DFT results

| formula | space group | functional | remark | mean distance from the Cu site to its 12 nearest neighbours [Å] |
|---|---|---|---|---|
| monoclinic AuAgCu$_8$ | P2/m | r²SCAN | - | 2.615 |
| Au2CuPd7Sn2 | Cm | r²SCAN | - | 2.789 |
| monoclinic ZnAuCu$_3$ | C2/c | r²SCAN | - | 2.646 |
| monoclinic Cu$_6$Pd$_2$Cr | C2/m | GGA-PBEsol | - | 2.587 |
| monoclinic Cu$_2$Pt$_3$Fe$_2$ | C2/m | GGA-PBEsol | - | 2.663 |
| monoclinic Cu$_4$Pt$_3$Co | C2/m | r²SCAN | - | 2.651 |
| monoclinic CuMn$_5$Pt$_6$ | C2/m | GGA-PBEsol | not the ground state | 2.731 |
| monoclinic NiCuCo$_8$Ir$_2$ | C2 | GGA-PBEsol | - | 2.526 |
| monoclinic Cu$_{10}$Au$_3$AgMg$_2$ | Cm | r²SCAN | - | 2.714 |
| monoclinic Ni$_6$Co$_3$Cu$_5$ | Cm | GGA-PBEsol | - | 2.489 |
| monoclinic Ni$_2$Cu$_2$PtFe$_2$ | C2/m | GGA-PBEsol | - | 2.548 |
| monoclinic SnCu$_4$Pt$_3$ | C2/m | r²SCAN | - | 2.715 |